compound, symmetry, theory, result
chalcopyrite As2CdGe, -, HSE, atomic volume 25.3 A^3/atom
Au2TeSe2, C2/m, r²SCAN+rVV10, magnetization M 0.00 μB/atom